Q: What does HSE06 ΔSCF on r²SCAN+rVV10 geometries give for a surface Mg atom (bonded to 5 O, and to Cl of the adsorbate; 0.1 Å above the adsorbate-free surface's top heavy atom; one of 3 alike) beside intact adsorbed BCl3 on bare MgO(100) (coverage 0.71 per nm²) (remark: its lab check passed, but had no case like this; its calibration, in a metal, may not carry over; a bond of the surface opens)?
A: The Mg 2p3/2 core ionization energy (relative to the vacuum level of the surface with no adsorbate, calibrated using one experimental peak) is 54.12 eV.

Task: estimate the PBEsol ΔSCF on r²SCAN+rVV10 geometries result for a Mg atom (in C5H5Mg; bonded to 5 C, and to 2 O of the surface) of the adsorbed product of the step O-H* + MgCp2 → O-Mg(C5H5)* + CpH on hydroxylated α-cristobalite SiO<sub>2</sub>(101) (single silanols, 4.9 OH/nm²) (coverage 0.61 per nm²) (remark: its lab check passed, but had no case like this; its calibration, in a metal, may not carry over; the product may have lower forms).
Answer: Mg 2p3/2 core ionization energy (relative to the vacuum level of the surface with no adsorbate, calibrated using one experimental peak) 56.31 eV